DFT results

NiCl₂(101̄4) facet, reaction Ni* + 2 Cl* + HCOOH(g) → Ni vacancy + NiCl(HCOO)(g) + HCl(g) at a top Ni atom (originally bonded to 5 Cl), A = 1.44 nm² per surface cell | ωB97M-V//r²SCAN+rVV10 (remark: r2SCAN+rVV10 missed its lab check on which materials etch) | net reaction energy per atom removed 3.65 eV
F-terminated α-Al₂O₃(0001) (15.3 F/nm²), reaction Al* + 3 F* + Sn(acac)2(g) → Al vacancy + AlF2(acac)(g) + SnF(acac)(g) at a top Al atom (originally bonded to 3 O and 3 F), A = 1.37 nm² per surface cell | HSE06-D3(BJ)//r²SCAN+rVV10 (remark: r2SCAN+rVV10 missed its lab check on which materials etch) | net reaction energy per atom removed 3.18 eV
AlOF (amorphous), reaction Al* + 3 F* + 3 C2H6(g) → Al vacancy + Al(C2H5)3(g) + 3 HF(g) at a top Al atom (originally bonded to 4 F and 2 O), restructured surface, 1.39 nm² supercell | RPBE//r²SCAN+rVV10 (remark: r2SCAN+rVV10 missed its lab check on which materials etch; one site of one small amorphous model) | net reaction energy per atom removed 9.04 eV
bulk MgO [Fm-3m], etch reaction MgO(s) + 2 Hhfac(g) → Mg(hfac)2(g) + H2O(g) | rev-vdW-DF2//r²SCAN+rVV10 (remark: only r2SCAN+rVV10 has a lab check's verdict) | net reaction energy per atom removed -0.07 eV
SrF₂(s) [Fm-3m], etch reaction SrF2(s) + H(Me2amd)(g) → SrF(Me2amd)(g) + HF(g) (Me2amd = N,N'-dimethylacetamidinate) | ωB97M-V//r²SCAN+rVV10 (remark: only r2SCAN+rVV10 has a lab check's verdict) | net reaction energy per atom removed 5.00 eV
β-ZrF₄(100) slab with one ZrF₄ unit added, reaction Zr* + 4 F* + Sn(acac)2(g) → ZrF3(acac)(g) + SnF(acac)(g) at the added Zr atom (originally bonded to 6 F), A = 1.54 nm² per surface cell | RPBE//r²SCAN+rVV10 (remark: r2SCAN+rVV10 missed its lab check on which materials etch) | net reaction energy per atom removed -0.67 eV
bare CoO(100), reaction Co* + 2 Hacac(g) → Co vacancy holding 2 H + Co(acac)2(g) at a top Co atom (originally bonded to 5 O), 1.42 nm² cell | r²SCAN+rVV10 (remark: this method missed its lab check on which materials etch; a structure isn't fully relaxed; another spin state is close in energy) | net reaction energy per atom removed -0.48 eV
bulk Co crystal [P63/mmc], etch reaction Co(s) + 2 CO(g) → Co(CO)2(g) | rev-vdW-DF2//r²SCAN+rVV10 (remark: only r2SCAN+rVV10 has a lab check's verdict) | net reaction energy per atom removed 0.99 eV
SnF₄(s) [I4/mmm], etch reaction SnF4(s) + Hhfac(g) → SnF3(hfac)(g) + HF(g) | RPBE//r²SCAN+rVV10 (remark: only r2SCAN+rVV10 has a lab check's verdict) | net reaction energy per atom removed 0.43 eV
HfF₄(100) facet, reaction Hf* + 4 F* + 4 C2H6(g) → Hf vacancy + Hf(C2H5)4(g) + 4 HF(g) at a top Hf atom (originally bonded to 6 F), A = 1.52 nm² per surface cell | r²SCAN+rVV10 (remark: this method missed its lab check on which materials etch) | net reaction energy per atom removed 13.80 eV
YF₃(010) facet, reaction Y* + 3 F* + PMe3(g) → Y vacancy + YF3(PMe3)(g) at a top Y atom (originally bonded to 8 F), A = 1.66 nm² per surface cell | RPBE//r²SCAN+rVV10 (remark: not checked against measurements) | net reaction energy per atom removed 2.55 eV
ZnO(s) [P63mc], etch reaction ZnO(s) + 2 HCl(g) + PMe3(g) → ZnCl2(PMe3)(g) + H2O(g) | HSE06-D3(BJ)//r²SCAN+rVV10 (remark: only r2SCAN+rVV10 has a lab check's verdict) | net reaction energy per atom removed -1.15 eV
HfOF₂ (amorphous), reaction Hf* + 4 F* + HCl(g) → Hf vacancy + HfF3Cl(g) + HF(g) at a top Hf atom (originally bonded to 6 F), A = 1.39 nm² per surface cell | ωB97M-V//r²SCAN+rVV10 (remark: r2SCAN+rVV10 missed its lab check on which materials etch; one site of one small amorphous model) | net reaction energy per atom removed 3.24 eV
β-Ga₂O₃(010) slab with a fluorinated surface holding 11.6 F per nm², reaction Ga* + 3 F* + SiBr4(g) → Ga vacancy + GaF2Br(g) + SiFBr3(g) at a top Ga atom (originally bonded to 3 F and 2 O), A = 1.37 nm² per surface cell | ωB97M-V//r²SCAN+rVV10 (remark: r2SCAN+rVV10 missed its lab check on which materials etch; the surface is metastable, as it has a lower form) | net reaction energy per atom removed 3.79 eV
PbF₂(s) [Fm-3m], etch reaction PbF2(s) + Hacac(g) → PbF(acac)(g) + HF(g) | ωB97M-V//r²SCAN+rVV10 (remark: only r2SCAN+rVV10 has a lab check's verdict) | net reaction energy per atom removed 2.10 eV
bulk ScF3 [Pm-3m], etch reaction ScF3(s) + HNMe2(g) → ScF2(NMe2)(g) + HF(g) | rev-vdW-DF2//r²SCAN+rVV10 (remark: only r2SCAN+rVV10 has a lab check's verdict) | net reaction energy per atom removed 4.43 eV
fluorinated bixbyite In2O3(111), with 3.4 F per nm², reaction In* + 3 F* + pyridine(g) → In vacancy + InF3(py)(g) (py = pyridine) at a top In atom (originally bonded to 3 O and 3 F), 1.78 nm² cell | RPBE//r²SCAN+rVV10 (remark: not checked against measurements) | net reaction energy per atom removed 2.67 eV
fluorinated Y₂O₃(111) surface of the bixbyite phase at a F coverage of 3.1 nm⁻², reaction Y* + 3 F* + Al(CH3)3(g) → Y vacancy + YF2(CH3)(g) + AlF(CH3)2(g) at a top Y atom (originally bonded to 3 O and 3 F), A = 1.94 nm² per surface cell | ωB97M-V//r²SCAN+rVV10 (remark: r2SCAN+rVV10 missed its lab check on which materials etch) | net reaction energy per atom removed 9.59 eV
bulk MgCl2 [R-3m], etch reaction MgCl2(s) + Hhfac(g) → MgCl(hfac)(g) + HCl(g) | r²SCAN+rVV10 | net reaction energy per atom removed 2.00 eV
ZnF₂(110) facet, reaction Zn* + 2 F* + CH4(g) → Zn vacancy + ZnF(CH3)(g) + HF(g) at a top Zn atom (originally bonded to 5 F), A = 1.65 nm² per surface cell | HSE06-D3(BJ)//r²SCAN+rVV10 (remark: r2SCAN+rVV10 missed its lab check on which materials etch) | net reaction energy per atom removed 4.14 eV
CoCl₂(101̄4) facet, reaction Co* + 2 Cl* + THF(g) → Co vacancy + CoCl2(THF)(g) at a top Co atom (originally bonded to 5 Cl), A = 1.49 nm² per surface cell | r²SCAN+rVV10 (remark: not checked against measurements) | net reaction energy per atom removed 1.80 eV
Cl-terminated (1̄11) surface of monoclinic HfO₂ with 9.2 Cl atoms per nm², reaction Hf* + 4 Cl* + 2 H2(g) → Hf vacancy + HfH2Cl2(g) + 2 HCl(g) at a top Hf atom (originally bonded to 4 O and 3 Cl), A = 1.31 nm² per surface cell | r²SCAN+rVV10 (remark: this method missed its lab check on which materials etch; includes the strain of a crowded layer; may include a rearrangement of the surface) | net reaction energy per atom removed 5.75 eV
NiF₂(110) facet, reaction Ni* + 2 F* + 2 Hacac(g) → Ni vacancy + Ni(acac)2(g) + 2 HF(g) at a top Ni atom (originally bonded to 5 F), A = 1.20 nm² per surface cell | r²SCAN+rVV10 (remark: this method missed its lab check on which materials etch; another spin state is close in energy) | net reaction energy per atom removed 3.78 eV
CaF2(111), reaction Ca* + 2 F* + CH3COOH(g) → Ca vacancy + CaF(CH3COO)(g) + HF(g) at a top Ca atom (originally bonded to 7 F), 1.52 nm² cell | rev-vdW-DF2//r²SCAN+rVV10 (remark: r2SCAN+rVV10 missed its lab check on which materials etch) | net reaction energy per atom removed 5.57 eV
MnCl₂(s) [R-3m], etch reaction MnCl2(s) + 2 Hhfac(g) → Mn(hfac)2(g) + 2 HCl(g) | HSE06-D3(BJ)//r²SCAN+rVV10 (remark: only r2SCAN+rVV10 has a lab check's verdict) | net reaction energy per atom removed 2.03 eV
α-AlF₃(011̄2) plus one AlF₃ unit, reaction Al* + 3 F* + HI(g) → AlF2I(g) + HF(g) at the added Al atom (originally bonded to 5 F), A = 1.92 nm² per surface cell | rev-vdW-DF2//r²SCAN+rVV10 (remark: r2SCAN+rVV10 missed its lab check on which materials etch) | net reaction energy per atom removed 3.20 eV
HfF4(100), reaction Hf* + 4 F* + 3 CH3SH(g) → Hf vacancy + HfF(SCH3)3(g) + 3 HF(g) at a top Hf atom (originally bonded to 6 F), 1.52 nm² cell | rev-vdW-DF2//r²SCAN+rVV10 (remark: r2SCAN+rVV10 missed its lab check on which materials etch) | net reaction energy per atom removed 5.40 eV
MgF₂(110) facet, reaction Mg* + 2 F* + 2 CO(g) → Mg vacancy + MgF2(CO)2(g) at a top Mg atom (originally bonded to 5 F), A = 1.58 nm² per surface cell | ωB97M-V//r²SCAN+rVV10 (remark: not checked against measurements) | net reaction energy per atom removed 5.18 eV
LaCl₃(s) [P63/m], etch reaction LaCl3(s) + THF(g) → LaCl3(THF)(g) | RPBE//r²SCAN+rVV10 (remark: only r2SCAN+rVV10 has a lab check's verdict) | net reaction energy per atom removed 0.63 eV
(101) facet of anatase TiO₂, fluorinated with 10.3 F per nm², reaction Ti* + 4 F* + 4 CH4(g) → Ti vacancy + Ti(CH3)4(g) + 4 HF(g) at a top Ti atom (originally bonded to 4 O and 2 F), A = 1.16 nm² per surface cell | ωB97M-V//r²SCAN+rVV10 (remark: r2SCAN+rVV10 missed its lab check on which materials etch) | net reaction energy per atom removed 12.55 eV
CuCl₂(001) facet, reaction Cu* + 2 Cl* + 2 Hacac(g) → Cu vacancy + Cu(acac)2(g) + 2 HCl(g) at a top Cu atom (originally bonded to 4 Cl), A = 1.67 nm² per surface cell | RPBE//r²SCAN+rVV10 (remark: r2SCAN+rVV10 missed its lab check on which materials etch; a lower magnetic state may exist; its electronic state is in doubt) | net reaction energy per atom removed 1.45 eV
fluorinated m-ZrO₂(1̄11) with 18.0 F/nm², reaction Zr* + 4 F* + Hacac(g) → Zr vacancy + ZrF3(acac)(g) + HF(g) at a top Zr atom (originally bonded to already come out onto the surface, 6.4 Å from its site, and has 6 F), restructured surface, 1.33 nm² supercell | RPBE//r²SCAN+rVV10 (remark: r2SCAN+rVV10 missed its lab check on which materials etch; the surface has many rebuilt forms, and lower ones may exist; the surface is metastable, as it has a lower form) | net reaction energy per atom removed 1.01 eV